At the EAM (force field) level, CuAg5 (space group Cmmm) shows an average volume per atom of 16.2 Å³ per atom. According to DFT-HSE06, In4AlPSb4 (space group R3m) has an average volume per atom of 32.0 Å³ per atom.